{"compound": "SrPdAuGa2", "space_group": "Cmme, No. 67", "method": "GGA-PBEsol", "cell length a [angstrom]": 6.178, "lattice parameter b [angstrom]": 6.191, "unit cell dimension c [angstrom]": 10.56}
{"compound": "TiPd2Cd", "space_group": "P4/mmm", "method": "GGA-PBEsol", "cell length a [angstrom]": 4.652, "unit cell dimension c [angstrom]": 2.943, "ρ_calc [g/cm^3]": 9.729, "mean nearest-neighbour distance [angstrom]": 2.752, "mean nearest-neighbour (NN) distance of palladium for a coordination number of 12 [angstrom]": 2.874}
{"compound": "stannite copper zinc tin selenide", "system": "point defect Mg_Cu, 1/8 substitution", "method": "r²SCAN", "cell length a [angstrom]": 5.745, "unit cell dimension c [angstrom]": 11.47, "mean dopant-site bond length (CN = 4) [angstrom]": 2.561, "relative change in mean atomic volume [%]": 2.357}
{"compound": "LiNbO3-type magnesium metatitanate", "system": "point defect Pd_Ti, 1/8 substitution", "method": "HSE", "cell length a [angstrom]": 5.065, "unit cell dimension c [angstrom]": 13.67, "mean dopant-site bond length (CN = 3) [angstrom]": 1.984, "relative change in mean atomic volume [%]": 0.001}